Simulation summary

Task: estimate the r2SCAN on HSE06 geometries result for B on C's site next to Be on C's site in C (Fd-3m) (charge 0, spin 1/2, about Cs symmetry, nucleus: C with 3 C at 1.50 to 1.52 Å and 1 Be at 1.68 Å, with the most spin) (remark: probably depends on the cell's size; in a test radical the isotropic part was over 25% off the all-electron value).
Answer: A$_{iso}$(¹³C) 40.0 MHz and dipolar ¹³C hyperfine coupling constant T (A∥ = a$_{iso}$ + 2T) 23.9 MHz